Calculated properties

| Crystal | Symmetry | System | Method | Remark | Calculated band gap [eV] |
|---|---|---|---|---|---|
| Sr-Zn-Ga compound SrZnGa | Imm2, orthorhombic | (100) face, 6.9 Å thick layer | HSE06 | - | 0.00 |
| Mg4Pd2GaAl | P-6m2 | (11-20) surface, 10.9 Å film | LDA | - | 0.00 |
| InGa2Sb3 | Cmc21 | (010) surface, 11.4 Å film | PBEsol | - | 0.25 |
| Nb2Sn3S6Se4 | Cm, monoclinic | sheet, 2-layer-thick film | rev-vdW-DF2 | doubtful: the gap is so narrow that the bands may be crossed or inverted | 0.02 |